Q: What does optB88-vdW give for Al₄AuPd(101) surface (P4/mmm, No. 123) (thickness t = 13.7 Å)?
A: The DOS near EF (about ±0.2 eV) is 0.429 states/eV per atom.